Calculated properties

amorphous InGaZnO4 cooled from the melt at 270 K/ps, O atom (bonded to 1 In, 2 Ga and 1 Zn; 3.56 Å from the defect) at interstitial H (charge +1; as a hydroxyl; nearest metals Ga at 2.6 Å, Zn at 2.7 Å, In at 2.7 Å, In at 3.0 Å and In at 3.0 Å) by HSE06 on r2SCAN geometries (remark: such values missed their lab check; a learned potential made the glass; includes a lasting rearrangement of the glass; the sign means little, as η is near 1) -> nuclear quadrupole coupling constant C_Q of ¹⁷O 2.16 MHz
amorphous indium gallium oxide with an atomic In:Ga ratio of 1:5, O atom (bonded to 1 In and 2 Ga; 2.36 Å from the defect) at interstitial H (charge +1; as a hydroxyl; nearest metals In at 2.4 Å, Ga at 2.5 Å, In at 2.6 Å, Ga at 3.0 Å and Ga at 3.4 Å) by HSE06 on r2SCAN geometries (remark: such values missed their lab check; a learned potential made the glass) -> nuclear quadrupole coupling constant C_Q of ¹⁷O 5.68 MHz
amorphous mixed oxide of indium, gallium and zinc in the atomic proportions 1:3:2, O atom (bonded to 1 In and 2 Ga; 3.01 Å from the defect) at an O vacancy holding one H (charge +1; as H on metal; the missing O was bonded to 2 Ga and 1 Zn; nearest metals Ga at 1.7 Å, Zn at 1.9 Å, Ga at 2.1 Å, Ga at 2.9 Å and In at 3.5 Å) by DFT (r2SCAN) (remark: such values missed their lab check; a learned potential made the glass) -> nuclear quadrupole coupling constant C_Q of ¹⁷O 5.04 MHz, quadrupole asymmetry parameter η 0.75
amorphous mixed oxide of indium, gallium and zinc in the atomic proportions 1:4:1, O atom (bonded to 1 In and 2 Ga at 1.88 to 2.11 Å), defect-free quenched configuration #2 by HSE06 on r2SCAN geometries (remark: such values missed their lab check; a learned potential made the glass) -> nuclear quadrupole coupling constant C_Q of ¹⁷O 5.27 MHz
amorphous mixed oxide of indium, gallium and zinc in the atomic proportions 1:1:2, O atom (bonded to 2 Ga and 2 Zn at 1.84 to 2.27 Å), defect-free quenched configuration #3 by HSE06 on r2SCAN geometries (remark: such values missed their lab check; a learned potential made the glass) -> nuclear quadrupole coupling constant C_Q of ¹⁷O 5.79 MHz
amorphous gallium zinc oxide with an atomic Ga:Zn ratio of 1:2, O atom (bonded to 1 Ga and 3 Zn; 3.46 Å from the defect) at interstitial H (charge -1; as H on metal; nearest metals Ga at 1.6 Å, Zn at 1.8 Å, Zn at 2.8 Å, Ga at 2.9 Å and Ga at 2.9 Å) by DFT (r2SCAN) (remark: such values missed their lab check; a learned potential made the glass; usually not the lowest form at this charge) -> nuclear quadrupole coupling constant C_Q of ¹⁷O -2.89 MHz, quadrupole asymmetry parameter η 0.31
amorphous indium gallium oxide with an atomic In:Ga ratio of 2:1, O atom (bonded to 3 In and 1 Ga; 2.98 Å from the defect) at an O vacancy holding two H (charge 0; as two H on metals; the missing O was bonded to 4 In; nearest metals In at 2.1 Å, In at 2.2 Å, In at 2.6 Å, In at 2.6 Å and In at 3.5 Å) by HSE06 on r2SCAN geometries (remark: such values missed their lab check; a learned potential made the glass) -> nuclear quadrupole coupling constant C_Q of ¹⁷O 1.95 MHz
amorphous mixed oxide of indium, gallium and zinc in the atomic proportions 3:1:2, O atom (bonded to 1 In and 3 Zn; 3.69 Å from the defect) at an O vacancy (charge +2; the missing O was bonded to 2 In and 1 Ga; nearest metals Ga at 2.4 Å, In at 2.6 Å, Ga at 3.2 Å, In at 3.3 Å and Zn at 3.4 Å) by LAK on r2SCAN geometries (remark: such values missed their lab check; a learned potential made the glass) -> nuclear quadrupole coupling constant C_Q of ¹⁷O 2.96 MHz
amorphous mixed oxide of indium, gallium and zinc in the atomic proportions 2:1:1, O atom (bonded to 2 In and 1 Ga; 3.11 Å from the defect) at interstitial H (charge +1; as a hydroxyl; nearest metals In at 2.7 Å, In at 2.7 Å, In at 2.8 Å, In at 3.2 Å and Ga at 3.4 Å) by LAK on r2SCAN geometries (remark: such values missed their lab check; a learned potential made the glass; the sign means little, as η is near 1) -> nuclear quadrupole coupling constant C_Q of ¹⁷O -4.47 MHz
amorphous In-Ga-Zn oxide (In:Ga:Zn = 1:2:1), O atom (bonded to 2 In, 1 Ga and 1 Zn; to 1 In, 1 Ga and 1 Zn without the defect; 3.11 Å from the defect) at interstitial H (charge -1; as a hydroxyl; nearest metals Zn at 2.3 Å, Ga at 2.4 Å, Zn at 2.9 Å, In at 2.9 Å and Ga at 3.0 Å) by HSE06 on r2SCAN geometries (remark: such values missed their lab check; a learned potential made the glass; metals trap two of the electrons, and in HSE06 such forms are almost never as stable as charge +1; includes a lasting rearrangement of the glass) -> nuclear quadrupole coupling constant C_Q of ¹⁷O 4.23 MHz
amorphous mixed oxide of indium, gallium and zinc in the atomic proportions 4:2:3, O atom (bonded to 1 In, 2 Ga and 1 Zn; 2.83 Å from the defect) at an O vacancy holding one H (charge +1; as H on metal; the missing O was bonded to 2 In and 1 Ga; nearest metals Ga at 1.6 Å, In at 2.1 Å, In at 2.9 Å, In at 3.1 Å and Ga at 3.2 Å) by LAK on r2SCAN geometries (remark: such values missed their lab check; a learned potential made the glass; the sign means little, as η is near 1) -> nuclear quadrupole coupling constant C_Q of ¹⁷O 3.48 MHz
amorphous mixed oxide of indium, gallium and zinc in the atomic proportions 2:1:3, O atom (neighbours Zn at 2.00 Å (which has 4 O), In at 2.13 Å (5 O), Zn at 2.14 Å (4 O), Zn at 2.14 Å (5 O); 2.81 Å from the defect) at an O vacancy holding one H (charge +1; as H on metal; the missing O was bonded to 2 In and 1 Zn; nearest metals Zn at 1.8 Å, In at 2.0 Å, In at 2.3 Å, In at 3.3 Å and Zn at 3.5 Å) by HSE06 on r2SCAN geometries (remark: such values missed their lab check; a learned potential made the glass) -> nuclear quadrupole coupling constant C_Q of ¹⁷O -1.01 MHz, quadrupole asymmetry parameter η 0.83
amorphous indium zinc oxide with an atomic In:Zn ratio of 1:5, O atom (bonded to 4 Zn; 3.02 Å from the defect) at an O vacancy (charge 0; the missing O was bonded to 1 In and 4 Zn; nearest metals Zn at 1.7 Å, Zn at 1.7 Å, In at 2.3 Å, Zn at 2.3 Å and Zn at 2.4 Å) by HSE06 on r2SCAN geometries (remark: such values missed their lab check; a learned potential made the glass; it may ionize in a larger cell) -> nuclear quadrupole coupling constant C_Q of ¹⁷O 3.25 MHz
amorphous In-Ga-Zn oxide (In:Ga:Zn = 2:1:2), O atom (bonded to 2 In and 1 Zn; 3.09 Å from the defect) at an O vacancy (charge 0; the missing O was bonded to 1 In and 3 Zn; nearest metals Zn at 1.5 Å, Zn at 1.6 Å, In at 2.0 Å, Zn at 3.1 Å and Ga at 3.6 Å) by HSE06 on r2SCAN geometries (remark: such values missed their lab check; a learned potential made the glass) -> nuclear quadrupole coupling constant C_Q of ¹⁷O 5.45 MHz
amorphous mixed oxide of indium, gallium and zinc in the atomic proportions 4:1:1, O atom (bonded to 4 In; 2.89 Å from the defect) at an O vacancy holding two H (charge 0; as two H on metals; the missing O was bonded to 3 In and 1 Zn; nearest metals In at 2.1 Å, In at 2.1 Å, In at 2.1 Å, In at 3.3 Å and In at 3.8 Å) by DFT (r2SCAN) (remark: such values missed their lab check; a learned potential made the glass; includes a lasting rearrangement of the glass) -> nuclear quadrupole coupling constant C_Q of ¹⁷O 1.82 MHz, quadrupole asymmetry parameter η 0.52
amorphous In-Ga oxide (In:Ga = 1:2), O atom (bonded to 1 In and 2 Ga; 3.11 Å from the defect) at interstitial H (charge +1; as a hydroxyl; nearest metals Ga at 2.4 Å, Ga at 2.4 Å, Ga at 2.7 Å, Ga at 2.8 Å and Ga at 3.0 Å) by HSE06 on r2SCAN geometries (remark: such values missed their lab check; a learned potential made the glass; includes a lasting rearrangement of the glass) -> nuclear quadrupole coupling constant C_Q of ¹⁷O 6.62 MHz
amorphous In-Ga-Zn oxide (In:Ga:Zn = 5:1:6), O atom (bonded to 1 In and 3 Zn; 2.70 Å from the defect) at interstitial H (charge -1; as a hydroxyl; nearest metals Zn at 2.4 Å, Zn at 2.5 Å, In at 2.6 Å, In at 2.6 Å and In at 3.1 Å) by DFT (r2SCAN) (remark: such values missed their lab check; a learned potential made the glass; it may ionize in a larger cell; metals trap two of the electrons, and in HSE06 such forms are almost never as stable as charge +1; includes a lasting rearrangement of the glass) -> nuclear quadrupole coupling constant C_Q of ¹⁷O -1.85 MHz, quadrupole asymmetry parameter η 0.08
amorphous mixed oxide of indium, gallium and zinc in the atomic proportions 2:3:1, O atom (bonded to 1 In and 2 Ga at 1.84 to 2.16 Å), defect-free quenched configuration #2 by r2SCAN with semicore states (remark: such values missed their lab check; a learned potential made the glass) -> nuclear quadrupole coupling constant C_Q of ¹⁷O 6.36 MHz
amorphous In-Ga oxide (In:Ga = 1:1), O atom (bonded to 3 In and 1 Ga; 3.66 Å from the defect) at an O vacancy (charge +2; the missing O was bonded to 3 In; nearest metals In at 1.9 Å, In at 2.3 Å, In at 2.4 Å, In at 3.1 Å and Ga at 3.2 Å) by HSE06 on r2SCAN geometries (remark: such values missed their lab check; a learned potential made the glass) -> nuclear quadrupole coupling constant C_Q of ¹⁷O 3.48 MHz
amorphous indium zinc oxide with an atomic In:Zn ratio of 1:1, O atom (bonded to 3 In and 1 Zn at 2.07 to 2.20 Å), defect-free quenched configuration #3 by r2SCAN with semicore states (remark: such values missed their lab check; a learned potential made the glass; the sign means little, as η is near 1) -> nuclear quadrupole coupling constant C_Q of ¹⁷O 1.24 MHz
amorphous mixed oxide of indium, gallium and zinc in the atomic proportions 3:2:1, O atom (bonded to 2 In, 1 Ga and 1 Zn; to 1 In, 1 Ga and 1 Zn without the defect; 3.91 Å from the defect) at an O vacancy (charge 0; the missing O was bonded to 2 In and 2 Ga; nearest metals In at 1.9 Å, Ga at 2.2 Å, In at 2.3 Å, Ga at 2.4 Å and In at 2.9 Å) by HSE06 on r2SCAN geometries (remark: such values missed their lab check; a learned potential made the glass; the sign means little, as η is near 1) -> nuclear quadrupole coupling constant C_Q of ¹⁷O 2.69 MHz
amorphous In-Ga oxide (In:Ga = 3:1), O atom (bonded to 3 In and 1 Ga; 3.97 Å from the defect) at interstitial H (charge +1; as a hydroxyl; nearest metals In at 2.5 Å, In at 2.7 Å, In at 2.7 Å, In at 2.9 Å and In at 3.0 Å) by DFT (r2SCAN) (remark: such values missed their lab check; a learned potential made the glass; includes a lasting rearrangement of the glass) -> nuclear quadrupole coupling constant C_Q of ¹⁷O 2.18 MHz, quadrupole asymmetry parameter η 0.86